Calculated properties

| crystal | space group | system | method | remark | result |
|---|---|---|---|---|---|
| AgMnInS3 | P1 | biaxially strained by +2% in the (001) plane, cell otherwise fixed | SevenNet-l3i5 (machine-learned potential) | - | highest Γ-point phonon frequency of the simulation cell 293.7 cm⁻¹; E(ε) − E(0) 6.885 meV/atom; average in-plane normal stress (+ tensile, − compressive) 2.206 GPa |
| Hg3ZnTe4 | Pm | - | DFT (r2SCAN) | - | highest Γ-point phonon frequency of the simulation cell 167.1 cm⁻¹ |
| La2TeSeF2 | Amm2 | - | hybrid DFT (HSE06) | - | highest Γ-point phonon frequency of the simulation cell 302.6 cm⁻¹ |
| RbCdYBr5Cl | P1 | - | hybrid DFT (HSE06) | - | highest Γ-point phonon frequency of the simulation cell 245.3 cm⁻¹; alloy formation enthalpy from the P312 parent compounds RbCdYBr6 and RbCdYCl6 -0.292 meV/atom |
| NiPtAl4 | P4/mmm | - | DFT (LDA) | doubtful | highest Γ-point phonon frequency of the simulation cell 371.7 cm⁻¹ |
| SrAu2Al3 | P6/mmm | - | PET-OMAD-S (machine-learned potential) | - | highest Γ-point phonon frequency of the simulation cell 362.1 cm⁻¹ |
| HfPtS3Se | P3m1 | - | r²SCAN+D3(BJ) | - | highest Γ-point phonon frequency of the simulation cell 339.7 cm⁻¹ |
| PbCd5Te6 | R3 | - | DFT (r2SCAN) | - | highest Γ-point phonon frequency of the simulation cell 149.3 cm⁻¹ |
| RuPtO4 | Cmmm | - | DFT-PBEsol | doubtful | highest Γ-point phonon frequency of the simulation cell 724.3 cm⁻¹ |
| MgZn5Y4Mn2 | I4mm | - | PET-OMat-S (machine-learned potential) | - | highest Γ-point phonon frequency of the simulation cell 273.1 cm⁻¹ |
| orthorhombic-II zirconium oxide | - | - | DFT (r2SCAN) | - | highest Γ-point phonon frequency of the simulation cell 691.4 cm⁻¹ |
| Ba4SiGeO8 | Pmn21 | - | DFT (r2SCAN) | - | highest Γ-point phonon frequency of the simulation cell 910.9 cm⁻¹ |
| NiCu4 | I4/m | - | PET-OMat-S (machine-learned potential) | - | highest Γ-point phonon frequency of the simulation cell 259.1 cm⁻¹ |
| NiPt4 | C2/m | - | EAM (force field) | - | highest Γ-point phonon frequency of the simulation cell 241.1 cm⁻¹ |
| MgCdSeS | P1 | - | DFT (r2SCAN) | - | highest Γ-point phonon frequency of the simulation cell 354.2 cm⁻¹; alloy formation enthalpy from the P1 parent compounds MgCdS2 and MgCdSe2 -3.694 meV/atom |
| yttrium digermanate | P21/m | - | DFT (r2SCAN) | - | highest Γ-point phonon frequency of the simulation cell 888.3 cm⁻¹ |
| Cs3K3Br2ClI3 | Cm | - | DFT (r2SCAN) | - | highest Γ-point phonon frequency of the simulation cell 115.9 cm⁻¹; alloy formation enthalpy from the R3m parent compounds CsKBrI and CsKClI 1.028 meV/atom |
| Sc3SiTe2 | C2/m | - | PET-MAD-S 1.6 (machine-learned potential) | - | highest Γ-point phonon frequency of the simulation cell 345.1 cm⁻¹ |
| ordered Cs0.75Rb0.25Br2 | Cm | - | DFT (r2SCAN) | - | highest Γ-point phonon frequency of the simulation cell 208.9 cm⁻¹; alloy formation enthalpy from the C2/m parent compounds CsBr2 and RbBr2 2.392 meV/atom |
| LuSeO3F | P21/m | - | DFT (r2SCAN) | - | highest Γ-point phonon frequency of the simulation cell 870.0 cm⁻¹ |
| La4S4TeSe | C2/m | - | DFT (r2SCAN) | - | highest Γ-point phonon frequency of the simulation cell 289.4 cm⁻¹ |
| Rh4Sn7Pb | P-43m | - | DFT (r2SCAN) | - | highest Γ-point phonon frequency of the simulation cell 182.1 cm⁻¹; alloy formation enthalpy from the Fm-3m parent compounds RhSn2 and RhPb2 6.853 meV/atom |
| NaLiZrSe3 | C2/m | - | DFT-PBEsol | - | highest Γ-point phonon frequency of the simulation cell 278.7 cm⁻¹; alloy formation enthalpy from the C2/m parent compounds Na2ZrSe3 and Li2ZrSe3 5.798 meV/atom; hole eff. mass (directional harmonic avg.) 0.385 mₑ |
| In5Cl2Br3 | C2/m | - | DFT (r2SCAN) | - | highest Γ-point phonon frequency of the simulation cell 118.9 cm⁻¹ |
| theta-MnN | I4/mmm | +3% uniaxial strain along [110], other dimensions held | MACE-MPA-0 (machine-learned potential) | doubtful | highest Γ-point phonon frequency of the simulation cell 335.5 cm⁻¹; E(ε) − E(0) 4.329 meV/atom; uniaxial normal stress (compression negative) 5.068 GPa |
| CaRu2S5O | Cm | - | MACE-MPA-0 (machine-learned potential) | doubtful: it relaxed to a cell whose proportions differ from the given one's by over 8% | highest Γ-point phonon frequency of the simulation cell 422.3 cm⁻¹; alloy formation enthalpy from the P-31m parent compounds CaRu2O6 and CaRu2S6 38.03 meV/atom |
| HGaO2 | Cmc21 | - | rVV10 | - | highest Γ-point phonon frequency of the simulation cell 3075 cm⁻¹ |
| MgCuAgSiSe4 | I-4 | - | DFT-PBEsol | - | highest Γ-point phonon frequency of the simulation cell 398.2 cm⁻¹; alloy formation enthalpy from the I-42m parent compounds MgCu2SiSe4 and MgAg2SiSe4 1.251 meV/atom; hole eff. mass (directional harmonic avg.) 0.281 mₑ; G_H 19.04 GPa; isotropic Young's modulus in the Voigt–Reuss–Hill (VRH) scheme 51.83 GPa; isotropic Poisson ratio (VRH) 0.361 |
| Zr4As3PTe2Se2 | P1 | - | DFT (r2SCAN) | - | highest Γ-point phonon frequency of the simulation cell 286.8 cm⁻¹; alloy formation enthalpy from the Imm2 parent compounds Zr2As2TeSe and Zr2P2TeSe 2.080 meV/atom |
| MgCdTeS | Pm | - | r²SCAN+D3(BJ) | - | highest Γ-point phonon frequency of the simulation cell 346.6 cm⁻¹ |
| Ba2Ag2Bi2SeS5 | Pm | - | hybrid DFT (HSE06) | - | highest Γ-point phonon frequency of the simulation cell 255.3 cm⁻¹; alloy formation enthalpy from the P21/m parent compounds BaAgBiSe3 and BaAgBiS3 3.220 meV/atom |
| Sc6Zn2CO | Fm-3m | - | AM05 | - | highest Γ-point phonon frequency of the simulation cell 565.7 cm⁻¹ |